Calculated properties

According to r2SCAN+rVV10, a perovskite SrTiO3 supercell of 4 formula units with 2 Sr replaced by Y and another 1 Sr removed (min-energy config. found, stress = 0, SG Pm) (remark: not checked against measurements) has a maximum displacement d_max of O from its ideal site of 0.56 Å.